DFT results

Calculations on a free-standing (110) film of 4 cation layers cut from non-polar orthorhombic (Pbcn) HfO2 (indexed on a 4.9 × 5.7 × 5.2 Å cell, bare) with HSE06 on r2SCAN+rVV10 geometries (remark: not checked against measurements; the k-mesh can miss a band edge) yield an electron affinity measured from the bulk EC to the mean of the two surface vacuum levels of 1.28 eV. Calculations on a freestanding (010)-oriented monoclinic ZrO2 (P21/c) thin film with a thickness of 6 cation layers (with 1 × (O replaced by 2 Cl) on each face per 27 Å² cell) with one-shot HSE06 on r2SCAN+rVV10 orbitals and geometries (remark: not checked against measurements; the k-mesh can miss a band edge) yield an electron affinity measured from the bulk EC to the mean of the two surface vacuum levels of 4.00 eV. With one-shot HSE06 on r2SCAN+rVV10 orbitals and geometries, we obtain for a freestanding (001)-oriented monoclinic Hf0.5Zr0.5O2 (P21/c) thin film with a thickness of 6 cation layers (Hf and Zr in alternate planes, with 2 HCl taken up on each face per 27 Å² cell) (remark: not checked against measurements; sensitive to the arrangement of H; the k-mesh can miss a band edge) an electron affinity from the bulk band edge for the surface with the higher vacuum level of 4.28 eV and an electron affinity χ of the lower-E_vac face, referenced to the bulk conduction band minimum of 4.11 eV.